DFT results

Formula  Symmetry  System  Method  Electronic DOS in a window of about ±0.4 eV centered on the Fermi energy [states/eV per atom]
Hf2Si  I4/mcm  Pd substituting for Si, 12.5% Pd  optB88-vdW  0.647
MgYPd  Pnma  -  hybrid DFT (HSE06)  0.502
Ba2Au3Cu  Fmmm, No. 69  -  hybrid DFT (HSE06)  0.327
Sc3PdCu8  P3m1  neutral Sc vacancy (next to 12 Cu, 3 Pd and 1 Sc), 36-atom cell  N12  0.631
TiMo3S2Se6  Cm, No. 8  N substituting for S (next to 3 Mo), sublattice concentration 1/4  rVV10  0.403
Ti2CN  P-1, No. 2  -  HISS  0.240
Zr3IrRhAuZn3  P3, No. 143  Cd substituting for Zn, sublattice concentration 1/9  MGGAC  0.591
Hf2ZnSi  P-1  Pb substituting for Si, 1 in 8  hybrid DFT (HSE06)  0.415